{"formula": "Rh", "sg": "Fm-3m", "case": "cleavage through a sheet of interstitial B in the (111) plane, 4.0 B per nm² or 1 per 4 primitive cells of the plane, neutral cell, cut between atomic planes 2.19 Å apart", "xc": "r2SCAN", "remark": "r2SCAN probably overstates the clean faces' magnetism", "energy per unit area to pull the two half-crystals rigidly apart by 2.2 Å [J/m2]": 4.303, "rigid separation energy in the large-separation limit [J/m2]": 4.623}
{"formula": "interphase-boundary diffusion of Br along coincidence-matched Rh(111)/Al-terminated α-Al2O3(0001)", "case": "3:1 coincidence cell, rotation angle 30°, Al2O3 strained by -2.2% and -2.2%", "xc": "RPBE", "remark": "the same calculation in r2SCAN missed its lab check; an idealized interface; the cell's two interfaces act on each other across the thin layer", "relative energy of substitutional Br, referenced to the most stable Br state there [eV]": 0.48, "energy of the Br_Rh–v_Rh pair above the most favourable Br configuration there [eV]": 0.00}
{"formula": "HfZrO4", "sg": "Pc, no. 7", "case": "lanthanum dopant on a hafnium site next to a gallium dopant on a hafnium site, polar orthorhombic phase, Hf and Zr in alternate (001) planes, charge -1, spin 1/2, about C1 symmetry, nucleus: O with 1 O at 2.09 Å, 1 Hf at 2.13 Å and 2 Zr at 2.15 to 2.24 Å, with the most spin", "xc": "HSE06", "remark": "this charge is never the stable one", "isotropic ¹⁷O hyperfine constant A_iso [MHz]": -83.3, "electron–nuclear dipolar coupling constant T for ¹⁷O (A∥ = A_iso + 2T) [MHz]": -83.5, "nuclear quadrupole coupling constant of ¹⁷O [MHz]": -8.36, "ηQ": 0.24, "spin density integrated over the atom's Voronoi cell [electrons]": 0.519, "s-orbital spin population in the atom's PAW sphere [electrons]": 0.014}
{"formula": "F⁻-induced Si–Si bond scission in the silicon model cluster SiF3–SiH2F in water", "case": "explicit solvation by 3 further H2O, 1 mol dm⁻³ etchant, by an associative mechanism", "xc": "ωB97M-V/SMD//B3LYP-D4", "remark": "this method missed its lab check; the change with temperature is unreliable; rough, as its top isn't a saddle", "Gibbs free energy barrier at 80 °C (largest rise from the reactants or any preceding minimum) [kJ mol⁻¹]": 78.4, "log10(k_Eyring/s⁻¹) per bond at 80 °C with 1 mol/L etchant": 1.3}
{"formula": "a-InGaZnO (In:Ga:Zn = 10:1:1)", "case": "In atom (neighbours O at 2.10, 2.17, 2.18, 2.20, 2.33 and 2.49 Å; nearest metal Zn at 3.01 Å; 2.93 Å from the defect) at interstitial H (charge +1; as a hydroxyl; nearest metals Zn at 2.5 Å, In at 2.8 Å, In at 2.9 Å, In at 3.0 Å and In at 3.0 Å)", "xc": "LAK on r2SCAN geometries", "remark": "such values missed their lab check, which had only other elements; a learned potential made the glass; the structure isn't a minimum in HSE06; includes a lasting rearrangement of the glass", "¹¹⁵In quadrupolar coupling constant C_Q [MHz]": 129, "asymmetry parameter η of the electric field gradient tensor": 0.67}
{"formula": "excess argon atom in a-WSi2", "case": "in one cell, at the highest saddle of the easiest endless path, with nearby atoms W 2.59, Si 2.61, Si 2.62, Si 2.65, Si 2.70, W 3.21, W 3.32 Å away", "xc": "r2SCAN", "remark": "a learned potential made the glass; no mode is imaginary here, as the unstable one also moves the host", "lowest of the three local vibrational mode (LVM) frequencies of Ar in the frozen host [cm⁻¹]": 48, "rigid-host ν_vib(Ar) for the middle of the three modes [cm⁻¹]": 247, "Ar vibrational frequency (frozen host, highest of three modes) [cm⁻¹]": 296}
{"formula": "a-InGaZnO (In:Ga:Zn = 4:2:3)", "case": "O atom (bonded to 2 Ga and 1 Zn; 2.80 Å from the defect) at interstitial H (charge -1; as H on metal; nearest metals Zn at 1.6 Å, In at 2.0 Å, Zn at 2.7 Å, Zn at 2.8 Å and Zn at 3.1 Å)", "xc": "LAK on r2SCAN geometries", "remark": "such values missed their lab check; a learned potential made the glass; usually not the lowest form at this charge; includes a lasting rearrangement of the glass", "C_Q(¹⁷O) [MHz]": 4.85}
{"formula": "gas-phase ligand exchange Rh(Me-amd)(CO)2 + Al(CH3)3 → Rh(CH3)(CO)2 + Al(Me-amd)(CH3)2", "case": "Me-amd: N,N'-dimethylacetamidinate", "xc": "ωB97X-D3(BJ)", "length of the reacting Rh–N bond in the first reactant [angstrom]": 2.07, "Mayer bond order of the reacting Rh-N bond in the first reactant": 0.93, "Hirshfeld charge of Rh in the first reactant [e]": 0.22, "length of the reacting Al–C bond in the second reactant [angstrom]": 1.96, "Mayer's bond order for the reacting aluminum-carbon bond in the second-listed reactant": 1.05, "aluminum partial charge in reactant 2 (Hirshfeld scheme) [e]": 0.59}
{"formula": "B3 AlSb", "case": "germanium dopant on an aluminum site, 1E20 defects/cm3 of charge -1, Ge shifted off its lattice site (interstitial-like, adjacent vacancy), phonon scattering by carriers not included", "xc": "r2SCAN + T-matrix and Boltzmann transport", "remark": "this method missed its lab check on dopants that give free carriers; the defect's scattering is probably a little low", "κ_lat(200 K) [W m-1 K-1]": 24.1, "κ_lat(400 K) [W m-1 K-1]": 15.0, "κ_lat(600 K) [W m-1 K-1]": 11.2}
{"formula": "a-InGaZnO (In:Ga:Zn = 1:1:2)", "case": "In atom (bonded to 4 O; to 5 O without the defect; 2.22 Å from the defect) at an O vacancy (charge 0; the missing O was bonded to 2 In and 1 Ga; nearest metals Ga at 1.5 Å, In at 1.7 Å, In at 2.2 Å, Ga at 3.3 Å and Ga at 3.5 Å)", "xc": "HSE06 on r2SCAN geometries", "remark": "such values missed their lab check, which had only other elements; a learned potential made the glass", "¹¹⁵In quadrupolar coupling constant C_Q [MHz]": 263}
{"formula": "hydroxylated (001) surface of anatase TiO2, bearing 4.7 terminal OH groups per square nanometre", "case": "reaction O-H* + Ti(OEt)4 → O-Ti(OEt)3* + EtOH (first ligand exchange), 1.28 nm² simulation cell", "xc": "RPBE//r2SCAN+rVV10", "remark": "not checked against measurements", "ΔE_ads before reaction (negative if bound) [eV]": 0.92, "energy change from the separated reactants to the separated products, at the energetically preferred site found [eV]": 0.27}
{"formula": "shorted MIM capacitor with a wurtzite Al0.67Sc0.33N(0001) dielectric and Mo(110) electrodes", "case": "8 cation planes thick, ordered alloy with zigzag chains of the rarer cation, bcc Mo strained to fit the film, abrupt single-domain model, with 1/3 N removed and 1/3 O added for each outermost cation at its top interface", "xc": "TASK on r2SCAN+rVV10 geometries", "remark": "not checked against measurements", "average electron barrier of the two contacts, poled up minus poled down [eV]": -0.33}
{"formula": "GaAs(110), with one OH on each top Ga and one H on each top As", "case": "band of the torsion of OH bonded to Ga (mixed with the skeletal bend at Mo bonded to Cl and three O; the 3rd highest in wavenumber of 3 such; one mode per cell) at the reacting site after the step O-H* + MoO2Cl2 → O-MoO2Cl* + HCl, 1.4 nm² cell", "xc": "PBEsol", "remark": "the product may have lower forms; less sure, as it couples to atoms that were held", "harmonic frequency [cm⁻¹]": 380}
{"formula": "a-InGaZnO (In:Ga:Zn = 2:1:3)", "case": "O atom (bonded to 1 Ga and 3 Zn; to 1 In, 1 Ga and 2 Zn without the defect; 1.94 Å from the defect) at an O vacancy with two H 3.6 and 3.9 Å away (charge +2; as one H on metal and a hydroxyl; the missing O was bonded to 1 In and 3 Zn; the metals nearest to the vacant site are Zn at 1.7 Å, Zn at 2.2 Å, Zn at 2.2 Å, In at 2.5 Å and Zn at 3.0 Å)", "xc": "r2SCAN", "remark": "not checked against measurements; a learned potential made the glass; without the cell's charged background, about 0.2 eV higher per unit of positive charge; with the core hole its sign may differ", "ΔEB(O 1s, initial state) with respect to the pristine-film O average [eV]": 0.43, "initial-state contribution to the O 1s binding energy shift, referenced to the same atom with no defect present [eV]": -0.28}
{"formula": "cubic BAs", "sg": "F-43m", "case": "Sc on B's site, net spin 1 μB at charge +1 and 0 μB at charge 0", "xc": "HSE06", "remark": "it has rearranged away from the named sites", "charge-state transition level (+/0) referenced to the VBM [eV]": 0.17, "charge-state transition level (+/0) under the CBM [eV]": 1.66}
{"formula": "gaseous AsF2", "case": "name: arsenic difluoride", "xc": "G0W0@ωB97X-D3(BJ)//ωB97X-D3(BJ)", "remark": "not checked against measurements", "ionisation energy of occupied level 1, counted from the highest, degenerate levels grouped [eV]": 9.3, "ionisation energy of occupied level 2, counted from the highest, degenerate levels grouped [eV]": 13.4, "ionisation energy of occupied level 3, counted from the highest, degenerate levels grouped [eV]": 14.0, "ionisation energy of occupied level 4, counted from the highest, degenerate levels grouped [eV]": 15.0, "ionisation energy of occupied level 5, counted from the highest, degenerate levels grouped [eV]": 15.6, "ionisation energy of occupied level 6, counted from the highest, degenerate levels grouped [eV]": 15.8}
{"formula": "gas-phase ligand-exchange reaction InF3 + BBr3 → InBrF2 + BBr2F", "xc": "ωB97X-D3(BJ)", "interatomic distance R(In-Br) of the newly created bond in the first product [angstrom]": 2.40, "Mayer bond order of the first product's new indium–bromine bond": 1.11, "Hirshfeld charge of In in the first product [e]": 0.82, "interatomic distance R(B-F) of the newly created bond in the second product [angstrom]": 1.31, "B-F Mayer BO (bond formed, product 2)": 1.29, "q(B) (Hirshfeld, second product) [e]": 0.20}
{"formula": "uncovered monoclinic WO3(001)", "case": "reaction H2O → OH* + H* (dissociative adsorption), 1.08 nm² simulation cell", "xc": "r2SCAN+rVV10", "d(H–O) at the TS (bond formed) [angstrom]": 1.08, "d(O–W) at the TS (bond formed) [angstrom]": 2.07, "d(H–O) at the TS (bond cleaved) [angstrom]": 1.42, "lower bound on ν‡ (imaginary mode, absolute value) [cm⁻¹]": 384}
{"formula": "Pd2Si", "sg": "P-62m, no. 189", "case": "gold dopant on a palladium site, lowest of the nonequivalent sites, elemental-reference or zero-vacancy-energy bounds for the rich limits, equilibrium with other compounds disregarded", "xc": "RPBE on r2SCAN geometries", "remark": "not checked against measurements", "heat of solution of bulk gold at the Pd-rich limit [eV]": 0.89, "heat of solution of bulk gold at the Si-rich limit [eV]": -0.10}
{"formula": "amorphous In-Ga oxide (In:Ga = 1:2)", "case": "O atom (bonded to 2 In and 1 Ga; 3.18 Å from the defect) at an O vacancy holding two H (charge +2; as one H on metal and a hydroxyl; the missing O was bonded to 2 Ga; nearest metals Ga at 1.8 Å, Ga at 2.0 Å, Ga at 2.7 Å, In at 3.3 Å and In at 3.5 Å)", "xc": "HSE06 on r2SCAN geometries", "remark": "such values missed their lab check; a learned potential made the glass; the sign means little, as η is near 1", "C_Q(¹⁷O) [MHz]": -4.77}
{"formula": "a-InGaZnO (In:Ga:Zn = 3:1:2)", "case": "O atom (bonded to 1 In and 3 Zn; 3.01 Å from the defect) at an O vacancy holding two H (charge +2; as one H on metal and a hydroxyl; the missing O was bonded to 1 In and 2 Zn; nearest metals Zn at 1.9 Å, Zn at 2.0 Å, In at 2.1 Å, In at 3.3 Å and Ga at 3.4 Å)", "xc": "r2SCAN", "remark": "such values missed their lab check; a learned potential made the glass; the sign means little, as η is near 1", "C_Q(¹⁷O) [MHz]": -2.83, "asymmetry parameter η of the electric field gradient tensor": 0.97}
{"formula": "monoclinic ZrO2", "sg": "P21/c, no. 14", "case": "germanium dopant on a zirconium site next to a germanium dopant on a zirconium site, charge +1, spin 1/2, about Ci symmetry, nucleus: Ge with 5 O at 1.82 to 1.96 Å, part of the defect, 1.85 Å from the atom with the most spin, mean of 2 alike", "xc": "r2SCAN on HSE06 geometries", "spin density integrated over the atom's Voronoi cell [electrons]": -0.009}
{"formula": "hexagonal La2O3", "sg": "P-3m1", "case": "Cu on La's site, charge +1, spin 1/2, about C1 symmetry, nucleus: O with 4 La at 2.37 to 2.45 Å, 2.92 Å from the atom with the most spin", "xc": "r2SCAN on HSE06 geometries", "remark": "a lower, rearranged state exists", "nuclear quadrupole coupling constant of ¹⁷O [MHz]": -0.98, "spin density integrated over the atom's Voronoi cell [electrons]": 0.041}
{"formula": "bare Cu(111)", "case": "C atom (bonded to 3 H and C) of intact adsorbed BuPO3H2, coverage 0.67 per nm²", "xc": "r2SCAN+rVV10", "length of the shortest carbon–hydrogen bond [angstrom]": 1.09, "maximum C–H bond length [angstrom]": 1.10, "C–C bond length [angstrom]": 1.52, "vertical position with respect to the top non-H surface atom prior to adsorption [angstrom]": 3.6}
{"formula": "hydroxylated β-Ga2O3(010), with 5.8 terminal OH and 5.8 bridging OH per nm²", "case": "reaction O-Sn(iPr)(NMe2)2* + H2O → O-Sn(iPr)(NMe2)(OH)* + HNMe2 (co-reactant's ligand exchange; following O-H* + Sn(iPr)(NMe2)3 → O-Sn(iPr)(NMe2)2* + HNMe2; the grafted Sn is bonded to one O and two OH of the surface), 1.37 nm² cell", "xc": "transition-state theory on RPBE//r2SCAN+rVV10", "remark": "r2SCAN+rVV10 missed its lab check on barriers; a barrierless path may exist; a higher saddle may lie on the way; the barrier may be largely the molecule's release from another site; the reference surface relaxed to a lower form", "log10 of the gas-surface reaction rate in s⁻¹ per free site at a reactant gas pressure of 1 Torr and 100 °C": 3.5, "log10 of the gas-surface reaction rate in s⁻¹ per free site at a reactant gas pressure of 1 Torr and 200 °C": 3.0, "log10 of the gas-surface reaction rate in s⁻¹ per free site at a reactant gas pressure of 1 Torr and 300 °C": 2.6, "log10 of the gas-surface reaction rate in s⁻¹ per free site at a reactant gas pressure of 1 Torr and 400 °C": 2.4}
{"formula": "shorted FeCAP made of (111)-oriented Pca21 Hf0.5Zr0.5O2 and Ru(0001) electrodes", "case": "6 cation planes thick, ordered alloy, hcp Ru strained to fit the film, abrupt single-domain model, polarization counted from cubic fluorite, with Sr in place of all the outermost cations and 1 O removed for each outermost cation at its top interface, polarized away from the top interface, polarity named as it started, planes counted from the interface that the polarization points away from", "xc": "r2SCAN+rVV10", "remark": "not checked against measurements; the film didn't stay uniform, so its phase and any polarization are only the starting ones", "N(EF) in cation plane 1 [per eV per cation]": 0.035, "N(EF) in cation plane 2 [per eV per cation]": 0.0016, "N(EF) in cation plane 3 [per eV per cation]": 7.6e-05, "N(EF) in cation plane 4 [per eV per cation]": 0.00031, "N(EF) in cation plane 5 [per eV per cation]": 0.0057, "N(EF) in cation plane 6 [per eV per cation]": 0.12}
{"formula": "wurtzite GaN", "sg": "P63mc", "case": "Cr on Ga's site, charge -1, spin 2, about C3v symmetry, nucleus: Cr with 4 N at 2.02 to 2.10 Å, part of the defect and with the most spin", "xc": "PBEsol on HSE06 geometries", "spin density integrated over the atom's Voronoi cell [electrons]": 3.411}
{"formula": "2H-AlN", "case": "lithium dopant on an aluminum site, charge 0, spin 1, about Cs symmetry, nucleus: N with 3 Al at 1.89 to 1.91 Å and 1 Li at 2.20 Å, with the most spin, mean of 2 alike", "xc": "r2SCAN on HSE06 geometries", "CQ(¹⁴N) [MHz]": 4.89, "spin density integrated over the atom's Voronoi cell [electrons]": 0.671}
{"formula": "S-substituted 3C-SiC (F-43m) at a doping level of 3.0×10²¹ atoms/cm³ (6.25% of Si lattice positions)", "case": "periodic doping, neutral charge state, lattice vectors held at pristine r2SCAN values, 3m symmetry at the dopant, SOC off", "xc": "LAK on r2SCAN geometries", "remark": "not checked against measurements; another form is close in energy, and other methods may prefer it; one dopant per cell can't show mixed charge states", "number of delocalized host-band carriers per dopant atom": 0.00}
{"formula": "Al4Sb3As", "sg": "P-43m, no. 215", "case": "oxygen dopant on an antimony site, ordered alloy", "xc": "r2SCAN+rVV10 with HSE06 band edges", "remark": "spin-orbit coupling matters here, and is left out; this method missed its lab check", "charge-state transition level (+/−) referenced to the VBM [eV]": 0.62, "charge-state transition level (+/−) under the CBM [eV]": 0.80}
{"formula": "(111) surface of nickel carrying 4.8 Cl per nm² on the terrace", "case": "etch step *NiCl + *Cl → NiCl2(g) (the Ni is an adatom, and takes Cl from the terrace), in-plane supercell area: 0.83 nm2", "xc": "RPBE//r2SCAN+rVV10", "remark": "not checked against measurements; the open-shell product is less sure", "energy to desorb the gaseous product [eV]": 1.27, "ΔE_des of the volatile product from its most stable adsorbed configuration located [eV]": 1.52}
{"formula": "an O vacancy near the interface of Al2O3 on Si(001)", "case": "2.3 Å into the amorphous Al2O3 from interface 2, the lower (001) face of Si against Al2O3, at a site bonded to 3 Al", "xc": "HSE06", "remark": "one site in one model", "net spin magnetic moment in charge state 0 [μ_B]": 0.00, "d(Al–Al), shortest across the vacancy in the 0 charge state [angstrom]": 2.57}